Calculated properties

half-Heusler TiNiGe (F-43m) by PBE -> ΔHf -0.7 eV/atom
hexagonal GaInTe2 (P-6m2) by PET-OMAD-S+D3(BJ) (machine-learned potential) -> ΔHf -0.2 eV/atom
rhombohedral GaInP2 (R-3m) by vdW-DF-cx -> ΔHf 0.0 eV/atom
rhombohedral NiPt3Te4 (R3m) by SevenNet-l3i5 (machine-learned potential) (remark: doubtful: it includes the strain energy of another functional's geometry) -> ΔHf -0.3 eV/atom
monoclinic In3Li5O4 (C2/m) by MACE-MPA-0 (machine-learned potential) (remark: doubtful: it relaxed to a cell whose proportions differ from the given one's by over 8%) -> ΔHf -1.2 eV/atom
monoclinic C2TaW (C2/m) by r²SCAN -> ΔHf -0.2 eV/atom
InGaAsP (R3m) by LDA -> ΔHf -0.2 eV/atom
MoNb2S10W2, 2D form by PBEsol -> ΔHf -1.0 eV/atom
CdNiO2 (R-3m) by PBEsol -> ΔHf -0.8 eV/atom
monoclinic Gd2Si4W3 (P2_1/c) by PBE+U -> ΔHf -0.5 eV/atom
CeOTe (F-43m) by r2SCAN+D3(BJ) -> ΔHf -1.4 eV/atom
monoclinic Ag3Au2In2Pd3 (Pm), Pm order with 58% unlike pairs by PET-OMAD-S (machine-learned potential) -> ΔHf -0.1 eV/atom